crystal; symmetry; case; theory; remark; result; expt.
Mg4LaZn; Pmma, orthorhombic; -; DFT (LDA); -; N(E) within ~0.4 eV of EF 0.568 states/eV per atom; -
Ba2Y2S5; Ima2, orthorhombic; -; PET-OMAD-S (machine-learned potential); -; V/N 30 Å³ per atom; -
NiPd3InBi; P3m1, trigonal; on the lattice of NiCu3InBi; vdW-DF2; -; calculated bandgap energy 0.0 eV; -
InBSb2; R3m, rhombohedral; -; DFT-PBEsol; -; "cell length a 4.076 Å; length of lattice vector c 21.25 Å; density ρ 6.013 g/cc; average nearest-neighbour interatomic distance 2.421 Å"; -
higher manganese silicide Mn4Si7; -; +0.8% uniaxial strain along [001]; TM; doubtful: the cell isn't fully relaxed; calculated bandgap energy 0.9 eV; unstrained Mn4Si7 (P-4c2): band gap 0.6 eV (from intrinsic conduction above 500 C, compositions MnSi1.73 to MnSi1.75)
TaCu5; P-62m; -; OFR2; -; V/N 12 Å³ per atom; -
Rb2Si2Se5; C2/c, monoclinic; -3.6% biaxial strain in the (001) plane, other dimensions held; DFT-HSE06; -; calculated bandgap energy 3.6 eV; -
1T-tantalum disulfide; -; +2% uniaxial strain along [11-20]; r2SCAN+D3(BJ); -; "cell length a 3.369 Å; length of lattice vector c 5.895 Å; density ρ 6.939 g/cc; average nearest-neighbour interatomic distance 2.463 Å; shortest bond length from Ta to its first coordination sphere 2.463 Å; longest Ta–neighbour distance in the first coordination sphere 2.473 Å"; "unstrained TaS2 (1T, P-3m1): a = 3.346, c = 5.859 Å; unstrained TaS2 (1s, P-3m1): density 7.1 g/cm³ (pycnometry)"
SeO3 (selenium trioxide); Cmcm, orthorhombic; at 2 GPa; r2SCAN+D3(BJ); -; effective mass of electrons 0.58 mₑ; -
Al3BP3Sb; Amm2, orthorhombic; -; MACE-MPA-0 (machine-learned potential); -; "Voigt–Reuss–Hill shear modulus 40.81 GPa; VRH-averaged elastic modulus E 106.3 GPa; Poisson's ratio (Voigt–Reuss–Hill average) 0.303; Vickers hardness HV from an empirical formula 6.162 GPa; longitudinal sound speed in the polycrystalline material 6.784 km s⁻¹; polycrystalline shear wave velocity 3.609 km s⁻¹"; -
La3Cu2; I4/mmm, tetragonal; -; DFT-r2SCAN; -; N(E) within ~0.2 eV of EF 1.075 states/eV per atom; -
KScS2; C2, monoclinic; on the lattice of KAlS2; r2SCAN0; -; calculated direct gap Eg,dir 4.173 eV; -